First-principles data

single-layer ZrS₂ on a Nb₂CS₂ electrode; r2SCAN+rVV10; unrelaxed separation energy per unit area: 0.269 J/m²; interface distance d: 3.35 Å; WF of the contact: 5.75 eV; vacuum level shift on adding the 2D layer: -0.00330 eV
PdCoO₂(0001)/AlSb(111)A contact, coincidence cell 3; r2SCAN+rVV10 with HSE06 band edges (remark: this method failed a lab check: a barrier's change between two metals on one substrate); Schottky barrier height for electrons: 1.15 eV; Schottky barrier height for holes: 0.405 eV
TiN(100)/AlSb(110) interface; r2SCAN+rVV10 (remark: this method failed a lab check: work of separation); work of separation per unit area: 0.715 J/m²
Ru₄Si₃(001)/MgI₂(0001) interface; r2SCAN+rVV10 (remark: this method failed a lab check: work of separation); work of separation per unit area: 0.479 J/m²
F-43m InSb(110) on I4mm BaSrTi2O6(100) [perovskite (110)]; r2SCAN+rVV10; work of separation per unit area: 0.623 J/m²; shortest nearest-neighbour distance across the interface: 2.17 Å; interfacial dipole energy: 0.765 eV
Ru(101̄1)/MgO(100) interface, coincidence cell 2; r2SCAN+rVV10; shortest nearest-neighbour distance across the interface: 2.39 Å; interfacial dipole energy: 1.96 eV
SrF₂(111) on LaOS(110); r2SCAN+rVV10 with HSE06 band edges; valence band discontinuity ΔEv (positive if higher in SrF₂): -5.81 eV; conduction band discontinuity ΔEc (positive if higher in SrF₂): 0.744 eV
RuB in P-6m2; DFT-r2SCAN; volumetric mass density: 9.24 g/cm3; decomposition energy ΔEd (compound minus competing phases): -58 meV atom⁻¹; cohesive energy Ec: 6.60 eV per atom; DOS at EF: 0.25 per eV per atom
Fm-3m Rh(100) on Pmc21 AlGaN2(010) [wurtzite (10-10)]; r2SCAN+rVV10 (remark: this method failed a lab check: work of separation); work of separation per unit area: 3.01 J/m²
MgPd₁₁P₂ in P4/mmm, #123; DFT-r2SCAN; G: 55 GPa; E: 149 GPa
LiCl(100)/KPrO₂(101̄4) interface; r2SCAN+rVV10; work of separation per unit area: 0.767 J/m²; shortest nearest-neighbour distance across the interface: 1.92 Å; interfacial dipole energy: 2.04 eV
Nb₅N₆(0001)/Nb₂Se(100) interface; r2SCAN+rVV10; work of separation per unit area: 1.76 J/m²; shortest nearest-neighbour distance across the interface: 2.56 Å; contact potential difference (CPD): -0.529 eV
Al2CO in Pna21; DFT-HSE06; theoretical Eg (direct): 4.45 eV
amorphous HfO₂/Al₃Pt interface; DFT-r2SCAN (remark: a learned potential made the glass); work function Φ of the detached electrode: 4.14 eV; unrelaxed interfacial separation energy per unit area: 2.22 J/m²
MgCl₂(0001) on HfGeTe₄(010); r2SCAN+rVV10 with HSE06 band edges; valence band discontinuity ΔEv (positive if higher in MgCl₂): -4.29 eV; conduction band discontinuity ΔEc (positive if higher in MgCl₂): 2.06 eV
P6/mmm LaZn5(0001) on P-3m1 CaI2(0001); r2SCAN+rVV10 with HSE06 band edges (remark: this method failed a lab check: a barrier's change between two metals on one substrate); Schottky barrier height for electrons: 0.811 eV; Schottky barrier height for holes: 3.47 eV
Mo(110)/trigonal SiO₂(101̄0) interface; r2SCAN+rVV10; shortest nearest-neighbour distance across the interface: 2.10 Å
Fm-3m BaO(100) on Fm-3m KBr(110); r2SCAN+rVV10 with HSE06 band edges; valence band discontinuity ΔEv (positive if higher in BaO): 1.87 eV; conduction band discontinuity ΔEc (positive if higher in BaO): -0.422 eV
amorphous Al₀.₉Y₀.₁O₁.₅ on top of 4H-SiC; dielectric-dependent PBE0 (remark: a learned potential made the glass); theoretical band gap of the dielectric: 7.05 eV
CaS(100)/t-HfO₂(001) interface; r2SCAN+rVV10; work of separation per unit area: 0.568 J/m²; shortest nearest-neighbour distance across the interface: 2.55 Å; interfacial dipole energy: -0.452 eV
Pm-3m SrTiO3(100) on Fd-3m Si(100), fit 4; r2SCAN+rVV10 with HSE06 band edges; valence band discontinuity ΔEv (positive if higher in SrTiO₃): -3.03 eV; conduction band discontinuity ΔEc (positive if higher in SrTiO₃): -0.806 eV; vs experimental value: the interface of Si with SrTiO3: conduction band offset = 0 eV (in size, photoemission); the interface of SrTiO3 with Si: valence band offset = 2.12 eV (in size, (001) face, photoemission)
SrF₂(111)/SnS₂(0001) interface, coincidence cell 2; r2SCAN+rVV10; work of separation per unit area: 0.224 J/m²; shortest nearest-neighbour distance across the interface: 2.94 Å; interfacial dipole energy: -0.0533 eV
Im-3m Na(100) on P42/mnm MgSb2O6(100); r2SCAN+rVV10 with HSE06 band edges (remark: this method failed a lab check: a barrier's change between two metals on one substrate); Schottky barrier height for electrons: -0.247 eV; Schottky barrier height for holes: 3.52 eV
Ti3MoN in Pm-3m; DFT-r2SCAN; volumetric mass density: 6.03 g/cm3; decomposition energy ΔEd (compound minus competing phases): 131 meV atom⁻¹; cohesive energy Ec: 5.69 eV per atom; DOS at EF: 0.48 per eV per atom
BeO(101̄0)/hexagonal GaN(101̄0) interface; r2SCAN+rVV10; work of separation per unit area: 0.866 J/m²; shortest nearest-neighbour distance across the interface: 1.80 Å; interfacial dipole energy: -0.214 eV
SrZnO₂(001)/MoSe₂(0001) interface; r2SCAN+rVV10; work of separation per unit area: 0.551 J/m²; shortest nearest-neighbour distance across the interface: 2.99 Å; interfacial dipole energy: -0.260 eV
LaOF(100) on Bi₂O₂Se(103); r2SCAN+rVV10 with HSE06 band edges; valence band discontinuity ΔEv (positive if higher in LaOF): -1.40 eV; conduction band discontinuity ΔEc (positive if higher in LaOF): 4.04 eV
Cu(100)/t-HfO₂(001) interface; r2SCAN+rVV10; shortest nearest-neighbour distance across the interface: 1.98 Å; interfacial dipole energy: 0.287 eV
NaTa6C6F2 in P-4m2; DFT-r2SCAN; formation energy per atom: -1.2 eV per atom
In(110)/4H SiC(101̄0) contact, coincidence cell 2; r2SCAN+rVV10 with HSE06 band edges (remark: this method failed a lab check: a barrier's change between two metals on one substrate); Schottky barrier height for electrons: 1.79 eV; Schottky barrier height for holes: 1.35 eV
PbClF(001) on cubic GeTe(100); r2SCAN+rVV10 with HSE06 band edges; valence band discontinuity ΔEv (positive if higher in PbClF): -3.53 eV; conduction band discontinuity ΔEc (positive if higher in PbClF): 0.474 eV
interface of β-Ga₂O₃ with β-Ga₁.₂₅Al₀.₇₅O₃ on a (001) β-Ga₂O₃ substrate; a dielectric-dependent hybrid with spin–orbit coupling; conduction band discontinuity ΔEc (positive if higher in β-Ga1.25Al0.75O3): 0.633 eV; theoretical bandgap of β-Ga₂O₃: 5.04 eV; theoretical bandgap of β-Ga1.25Al0.75O3: 5.71 eV